First-principles data

PET-OMAD-S+D3(BJ) (machine-learned potential) predicts that GaAlO3 (space group R32) (+3.6% uniaxial strain along [0001], other dimensions held) has an energy relative to the unstrained structure of 13.38 meV atom⁻¹ and a stress along the uniaxial loading direction (positive for tension) of 13.03 GPa.